DFT results

formula & symmetry & system & functional & remark & density of states within about 0.2 eV of the Fermi level [states/eV per atom] \\
\hline
cubic Sc$_2$RuNi (110) & Fm-3m & film 4.4 angstroms in thickness & PBEsol & doubtful & 0.682 \\